DFT results

| formula | theory | nearest-neighbour Al_ads–Sc_surf distance [Å] | shortest Al_ads–Al_surf distance [Å] | nearest-neighbour H_ads–Sc_surf distance [Å] | d_Al–Cl of the adsorbed species [Å] | d_Al–H of the adsorbed species [Å] |
|---|---|---|---|---|---|---|
| AlHCl adsorbed on Al3Sc(111) exposing both Al and Sc atoms | rev-vdW-DF2 | 2.67 | 2.69 | 2.04 | 2.11 | 1.68 |